Simulation summary

Compound & Space group & Method & Remark & Transport spin polarization for the optimal current direction [%] & max. AM spin splitting [eV] & Mean altermagnetic band splitting [eV] \\
\hline
MoN$_2$Sr & Pna2$_1$ & DFT (r2SCAN) & not an altermagnet & 0.00 & 0.00 & 0.000 \\
FeO$_6$Y$_3$ & Cmc2$_1$ & r²SCAN+U & not an altermagnet & 0.00 & 0.00 & 0.000 \\
FeIn$_2$MnO$_6$ & Pc & DFT (r2SCAN) & not an altermagnet & 0.00 & 0.00 & 0.000 \\
orthorhombic FeMnP & - & DFT (r2SCAN) & not an altermagnet & 0.00 & 0.00 & 0.000 \\